DFT results

* PtSi (space group Pnma), interstitial P: DFT-PBEsol (remark: not checked against measurements; the crystal distorts easily, so it may depend on the cell) relative formation energy of P (most stable site = 0) under extreme Pt-rich conditions, at which a native defect forms at no energy cost 3.41 eV, relative formation energy of P (most stable site = 0) under extreme Si-rich conditions, at which a native defect forms at no energy cost 2.69 eV, relative formation energy of P (most stable site = 0) at chemical potentials midway between the two limits 2.93 eV
* SiHI<sub>3</sub> adsorbed on Si-terminated MnP-type RhSi(011) (axes b < a < c): rev-vdW-DF2 (remark: this method missed its lab check on binding energies; some starts fell apart, so it may be short-lived) ΔG<sub>ads</sub> (harmonic approximation, 200 °C, 10 Pa) 0.46 eV, ΔG<sub>ads</sub> (harmonic approximation, 300 °C, 10 Pa) 0.72 eV, ΔG<sub>ads</sub> (harmonic approximation, 400 °C, 10 Pa) 0.98 eV